Computed values

## white tin (tin), (112)-oriented surface
DFT (r2SCAN) results
remark: perhaps lowered by a distortion
surface energy: 0.5 J/m²
observed: Sn (I41/amd): mean surface energy 0.673 J/m² (at melting point, in vacuum, zero creep)

## (0001)-oriented rhombohedral RhTi3S6 surface (space group R-3)
DFT (r2SCAN) results
work function: 4.9 eV

## triclinic Mg3Ga4O9 (space group P-1)
Meep, on r²SCAN with the gap of HSE06 results
wire-grid extinction ratio at 193 nm: 6.8 dB
wire-grid transmittance at 193 nm: 63 %

## trigonal SrZrTeO6 (space group P312)
DFT (r2SCAN) results
density: 4.99 g/cm³
energy above competing phases: 25 meV/atom
cohesive energy: 5.51 eV/atom

## CoGa3 (space group P42/mnm), (111) surface, no spin
DFT (r2SCAN) results
surface energy: 1.1 J/m²

## monoclinic Hf3CS3 (space group P21/m)
r²SCAN+rVV10 results
density: 8.76 g/cm³
energy above competing phases: 9 meV/atom
cohesive energy: 6.93 eV/atom
states at Fermi level: 0.19 per eV per atom

## rock salt barium polonide
r²SCAN+rVV10 results
volume: 46 Å³ per atom

## orthorhombic SrGe6N8 (space group Imm2)
DFT (r2SCAN) results
volume: 14 Å³ per atom

## monoclinic Hg3Se2S (space group Cc)
hybrid DFT (HSE06) results
density: 7.76 g/cm³
energy above competing phases: 3 meV/atom

## rhombohedral Ba3Y4O9 (space group R3), wavelength: 355, thickness: 2000, diameter: 50, bias: 3, gap: HSE06, bands: semilocal
HSE06, with r²SCAN's spin-orbit correction results
theoretical band gap in the photodiode: 5.12 eV

## (201)-oriented monoclinic CuScSe2 surface (space group C2/m)
DFT (r2SCAN) results
surface energy: 0.3 J/m²

## (131)-oriented orthorhombic YSiH surface (space group Cmcm)
DFT (r2SCAN) results
surface energy: 1.1 J/m²